[r2SCAN] Al4Zr2C5 in C2/m, lead replacing aluminum (site 1 of 2), sublattice concentration 1/12: N(E) within ~0.4 eV of E_F = 0.103 states/eV per atom
[r2SCAN] NbVRh2In in I4mm (remark: doubtful: the average over energy may be far from the value at the Fermi level itself, and can even change the other way): N(E) within ~0.4 eV of E_F = 0.744 states/eV per atom
[PBEsol] InAl5N3As3 in Cm, selenium replacing arsenic (site 2 of 3), sublattice concentration 1/9: N(E) within ~0.4 eV of E_F = 0.092 states/eV per atom
[MS-B86bl] YbRu2P2 in I4/mmm, neutral vacancy on the phosphorus sublattice, 25 atoms/cell: N(E) within ~0.4 eV of E_F = 0.494 states/eV per atom
[HSEsol] Sc4As3Te in P63/mmc, Ni substituting for As (site 1 of 2), 1 in 18: N(E) within ~0.4 eV of E_F = 0.288 states/eV per atom
[TM] 2H-TaSe2 in P63/mmc: N(E) within ~0.4 eV of E_F = 0.658 states/eV per atom
[HSE06] IrB3 in P63/mmc, Al substituting for B (6-fold site), 1 in 54: N(E) within ~0.4 eV of E_F = 0.311 states/eV per atom
[PBEsol] Mo9NiSi6 in C2: N(E) within ~0.4 eV of E_F = 0.618 states/eV per atom
[HSE06] Sc8As3Te3Se in R-3m: N(E) within ~0.4 eV of E_F = 0.400 states/eV per atom
[r2SCAN+SOC] MgLaAgIn in F-43m, cadmium replacing indium, sublattice concentration 1/8: N(E) within ~0.4 eV of E_F = 0.380 states/eV per atom
[rev-vdW-DF2] BaIrRh2In4 in C2/m: N(E) within ~0.4 eV of E_F = 0.549 states/eV per atom
[r2SCAN+rVV10] PtPdNi2Si2 in P4mm: N(E) within ~0.4 eV of E_F = 0.186 states/eV per atom
[TM] AlB2-type TaB2 in P6/mmm: N(E) within ~0.4 eV of E_F = 0.313 states/eV per atom
[PBEsol] Sr6AlGaO2 in Fm-3m: N(E) within ~0.4 eV of E_F = 0.705 states/eV per atom, Hill shear modulus = 22.09 GPa, E_VRH = 56.53 GPa, ω_max(Γ) of the simulation cell = 305.4 1/cm, Poisson's ratio (Hill) = 0.280, speed of sound (longitudinal, polycrystalline) = 4.186 km s⁻¹
[r2SCAN+D3(BJ)+SOC] Ba4Mg2RhCu in P-6m2: N(E) within ~0.4 eV of E_F = 0.832 states/eV per atom
[HISS] ZrCr6P4 in P-6m2: N(E) within ~0.4 eV of E_F = 0.509 states/eV per atom
[LDA] SnSi5 in P3m1: N(E) within ~0.4 eV of E_F = 0.106 states/eV per atom
[r2SCAN] SrMg2PtGe in I4mm, indium replacing magnesium, sublattice concentration 1/10: N(E) within ~0.4 eV of E_F = 0.389 states/eV per atom
[LDA] Ca3GaN in Pm-3m, phosphorus replacing nitrogen, sublattice concentration 1/7 (remark: doubtful: the average over energy may be far from the value at the Fermi level itself, and can even change the other way): N(E) within ~0.4 eV of E_F = 0.717 states/eV per atom
[PBEsol] CaTcF6 in Fm-3m (remark: doubtful: the average over energy may be far from the value at the Fermi level itself, and can even change the other way): N(E) within ~0.4 eV of E_F = 1.026 states/eV per atom
[HSE06] In4Ga2N3As3 in P3m1: N(E) within ~0.4 eV of E_F = 0.093 states/eV per atom
[mTASK] Nb10Ga6C in P-31m, titanium replacing niobium (site 1 of 3), sublattice concentration 1/30: N(E) within ~0.4 eV of E_F = 0.501 states/eV per atom
[r2SCAN+SOC] Ca5TaN4F2 in Amm2, neutral vacancy on the calcium sublattice (4-fold site), 36 atoms/cell (remark: doubtful: a missing or small moment may come from starting with too little spin, or none): N(E) within ~0.4 eV of E_F = 0.081 states/eV per atom
[PBEsol] Ba5InGa2 in Fmmm: N(E) within ~0.4 eV of E_F = 1.194 states/eV per atom
[r2SCAN] Zr3Ni4Ge2Si2 in C2/m: N(E) within ~0.4 eV of E_F = 0.377 states/eV per atom
[HSE06] TiNb2WAl12 in Cmm2, neutral W-on-Nb antisite (site 2 of 2), 48-atom cell: N(E) within ~0.4 eV of E_F = 0.134 states/eV per atom
[r2SCAN] InGaAsSb in P4mm, Si substituting for As, 1 in 8: N(E) within ~0.4 eV of E_F = 0.348 states/eV per atom
[HSE06] Y6SiAs2Se3 in C2/m, neutral selenium-on-arsenic antisite, 36 atoms/cell: N(E) within ~0.4 eV of E_F = 0.260 states/eV per atom
[HSE06] Hf2IrAl3 in R-3m, neutral vacancy on the iridium sublattice, 24 atoms/cell: N(E) within ~0.4 eV of E_F = 0.483 states/eV per atom
[r2SCAN] TaPt9Cu2 in P4/mmm, Mo substituting for Ta, 1 in 4: N(E) within ~0.4 eV of E_F = 0.842 states/eV per atom
[WC] Ge2Si5C in P3m1, neutral germanium-on-silicon antisite (site 2 of 5), 32 atoms/cell: N(E) within ~0.4 eV of E_F = 0.092 states/eV per atom
[r2SCAN+SOC] Y3CuAl3Si2 in P31m, tin replacing aluminum, sublattice concentration 1/9: N(E) within ~0.4 eV of E_F = 0.363 states/eV per atom